DFT results

With VASP (PBEsol, Makov-Payne), we obtain for neighboring La–vacancy pair in HfO2 (4-fold vacancy site, Δμ(O) = −1 eV) a thermodynamic trap depth for the first electron of 1.51 eV and a U value of the defect of 0.544 eV.